Simulation summary

[r²SCAN+U] Li4WO5 [#2]: net spin moment = 0.0 Bohr magnetons per atom
[r²SCAN] cinnabar mercuric telluride [#152]: decomposition energy (negative if stable) = 35 meV per atom
[isotropic Eliashberg theory in r²SCAN] Sc2CuSi3 [P-6m2], spin-orbit: if heavy: isotropic Migdal–Eliashberg critical temperature = 0.4 K
[GGA-PBEsol] Ti4SiP3 [#187]: incompressibility = 143 GPa
[r²SCAN] Mg49Ge17Bi6Sb4 [#216]: shear modulus G = 34 GPa, modulus of elasticity in tension = 83 GPa
[r²SCAN] alpha-Al2O3 [R-3c], temperature: 300: lattice thermal conductivity along [001] at room temperature obtained by solving the BTE with r2SCAN force constants = 38.81 W m-1 K-1; vs observed: thermal conductivity 38.9 W/(m K) (corundum, along c, 298 K)
[r²SCAN] K2CdSn [#63]: net spin moment = 0.0 Bohr magnetons per atom
[r²SCAN+rVV10] InAlSb2 [Pna21]: crystal density = 5.04 g/cm³, decomposition energy (negative if stable) = 7 meV per atom, E_coh per atom = 3.21 eV/atom
[r²SCAN] MgIn2O4 (magnesium indium oxide) [#160]: net spin moment = 0.0 Bohr magnetons per atom
[r²SCAN+rVV10] ZnInNS [#160]: crystal density = 5.45 g/cm³, decomposition energy (negative if stable) = 50 meV per atom, E_coh per atom = 3.56 eV/atom
[r²SCAN] Heusler LaAu2In [Fm-3m]: average volume per atom = 23 Å³ per atom
[r²SCAN] AgZn2GaO4 [#121]: κ_L along the highest-κ direction at room temperature (r2SCAN, BTE) = 3.85 W m-1 K-1